Task: estimate the TASK on r²SCAN geometries result for ZnTe (F-43m) with I on 3.12% of the Te sites (5.6×10²⁰ cm⁻³) (periodic array of neutral dopants, at the undoped r2SCAN+rVV10 lattice, no spin-orbit coupling) (remark: the same calculation in HSE06 missed its lab check).
Answer: calculated doping-induced band gap change between the host-like band edges -0.023 eV

Task: estimate the HSE06 on r²SCAN geometries result for tin-doped diamond (Fd-3m, 3.12% of C sites substituted, 5.5×10²¹ cm⁻³) (periodic dopants in charge state q = 0, undoped lattice parameters from r2SCAN, w/o SOC) (remark: this method missed its lab check; other states lie between the host-like edges).
Answer: calculated doping-induced band gap change between the host-like band edges -0.785 eV

Task: estimate the DFT (r2SCAN) result for GaAlAs2 (P-4m2) with C on 6.25% of the As sites (1.4×10²¹ cm⁻³) (ordered alloy, periodic array of neutral dopants, at the undoped r2SCAN lattice, no spin-orbit coupling) (remark: the same calculation in HSE06 missed its lab check).
Answer: calculated doping-induced band gap change between the host-like band edges -0.062 eV

Q: What does DFT (r2SCAN) give for GaP (F-43m) with Sn on 3.12% of the Ga sites (7.7×10²⁰ cm⁻³) (periodic array of neutral dopants, at the undoped r2SCAN lattice, no spin-orbit coupling) (remark: the same calculation in HSE06 missed its lab check)?
A: The calculated doping-induced band gap change between the host-like band edges is -0.040 eV.